Simulation summary

(210) slab in vacuum with 26 cation layers cleaved from bulk rock-salt MgO (space group Fm-3m), adsorbate-free by r2SCAN+rVV10 (remark: not checked against measurements; the k-mesh can miss a band edge) -> ionisation energy (mean of both faces) 5.61 eV, electron affinity referenced to the mean vacuum level of the two surfaces 1.73 eV, calculated band gap (counting any surface states) 3.88 eV
m-ZrO2 (110) slab in vacuum (P21/c, 8 cation layers), with 5 adsorbed H2O per face in a 39 Å² surface unit cell by r2SCAN+rVV10 (remark: not checked against measurements; some molecules are loosely bound and turn easily; sensitive to the arrangement of H; the k-mesh can miss a band edge) -> ionisation energy (mean of both faces) 6.79 eV, electron affinity referenced to the mean vacuum level of the two surfaces 2.46 eV, calculated band gap (counting any surface states) 4.34 eV
free-standing Hf0.5Zr0.5O2 slab (parent phase: antipolar orthorhombic Pbca, orientation: (100), cation layers: 7), clean slab, Hf and Zr on alternating planes, indexed to a 10.0 × 5.2 × 5.1 Å bulk cell by one-shot HSE06 on r2SCAN+rVV10 orbitals and geometries (remark: not checked against measurements; the k-mesh can miss a band edge) -> ionization energy of the surface with the higher vacuum level 8.22 eV, IE (lower-E_vac face) 8.08 eV, EEA on the high-vacuum-level side of the film 3.03 eV, electron affinity χ at the face with the lower vacuum level 2.90 eV, calculated band gap (counting any surface states) 5.18 eV
a free-standing (100) film of 6 cation layers cut from polar orthorhombic (Pca21) Hf0.5Zr0.5O2, polar axis c, Hf and Zr in alternate planes, 1×2 cell, bare, doped with 2 La for Hf and 1 O vacancy per 51 Å² cell, dopants in the outermost cation layer at the face with the lower vacuum level before doping by one-shot HSE06 on r2SCAN+rVV10 orbitals and geometries (remark: not checked against measurements; the doped film is only metastable; the k-mesh can miss a band edge) -> ionisation energy (face with the higher vacuum level before doping) 8.36 eV, ionisation energy (face with the lower vacuum level before doping) 6.26 eV, electron affinity (face with the higher vacuum level before doping) 3.71 eV, electron affinity (face with the lower vacuum level before doping) 1.61 eV, calculated band gap (counting any surface states) 4.64 eV
a free-standing (100) film of 2 cation layers cut from cubic (Fm-3m) HfO2, bare, held to its symmetry by r2SCAN+rVV10 (remark: the same calculation in HSE06 missed its lab check; keeps its phase only while its symmetry is held; the k-mesh can miss a band edge) -> E_vac − E_VBM(bulk) averaged over both surfaces 8.66 eV
free-standing (10-11) film of 6 cation layers cut from hexagonal (P-3m1) La2O3, indexing cell: 3.9 × 3.9 × 6.1 Å, adsorbates: none by r2SCAN+rVV10 (remark: the same calculation in HSE06 missed its lab check; the k-mesh can miss a band edge) -> E_vac − E_VBM(bulk) averaged over both surfaces 2.35 eV
β-Ga2O3 film (C2/m phase, (-201) orientation, free-standing, 6 cation layers), 2×1 slab supercell, top and bottom each binding 2 HF per 45 Å² cell, (hkl) in the 12.2 × 3.0 × 5.8 Å setting by one-shot HSE06 on r2SCAN+rVV10 orbitals and geometries (remark: not checked against measurements; sensitive to the arrangement of H; the k-mesh can miss a band edge) -> ionisation energy (mean of both faces) 7.96 eV, electron affinity referenced to the mean vacuum level of the two surfaces 3.54 eV, calculated band gap (counting any surface states) 4.42 eV
a free-standing (001) film of 6 cation layers cut from polar orthorhombic (Pca21) HfO2, polar axis c, 1×2 cell, with 2 × (OH⁻ added on the positive face and H⁺ added on the negative face), doped with 2 Al for Hf and 1 O vacancy per 52 Å² cell, dopants in the middle layers by r2SCAN+rVV10 (remark: not checked against measurements; the doped film is only metastable; sensitive to the arrangement of H; the k-mesh can miss a band edge) -> ionisation energy EI on the P+ side 6.43 eV, ionization energy (IE) at the face with negative polarization charge 5.77 eV, EA (positive polar face) 2.55 eV, EA (negative polar face) 1.89 eV, calculated band gap (counting any surface states) 3.88 eV
isolated TiO2(100) slab of 8 cation layers cleaved from bulk anatase (I41/amd), 2×1 surface unit cell, area 72 Å², H2O adsorbed on both sides, 7 on each by r2SCAN+rVV10 (remark: the same calculation in HSE06 missed its lab check; some molecules are loosely bound and turn easily; sensitive to the arrangement of H; the k-mesh can miss a band edge) -> E_vac − E_VBM(bulk) averaged over both surfaces 6.63 eV
a free-standing (100) film of 7 cation layers cut from body-centred tetragonal (P42/mnm) AlN, indexed on a 5.3 × 5.3 × 3.1 Å cell, bare by r2SCAN+rVV10 (remark: the same calculation in HSE06 missed its lab check; the k-mesh can miss a band edge) -> E_vac − E_VBM(bulk) averaged over both surfaces 6.21 eV